Simulation summary

Formula  System  Functional  Remark  E_C,K − E_CBM (undoped host) [eV]  Shift on doping of the K conduction valley relative to the conduction band minimum [eV]
2H-MoS2:O (P63/mmc, 6.25% S-site substitution, [O] = 2.3×10²¹ cm⁻³)  bulk layered crystal, periodic array of neutral dopants, at the undoped r2SCAN+rVV10 lattice, no spin-orbit coupling  HSE06 on r2SCAN+rVV10 geometries  not checked against measurements  0.003  -0.221